compound	space group	case	functional	workfunction [eV]
Fe2Pd8Al (001) surface	C2/m, no. 12	5.8 Å film	PBEsol	4.62